Within DFT-r2SCAN, a Ga atom (bonded to 5 O at 1.85 to 2.06 Å) in low-density a-InGaZnO₄ model with ρ = 4.75 g·cm⁻³ (defect-free, quenched sample 7) (remark: such values missed their lab check; a learned potential made the glass) is found to have a ⁷¹Ga quadrupolar coupling constant C_Q of 8.0 MHz and an asymmetry parameter η of the electric field gradient tensor of 0.52.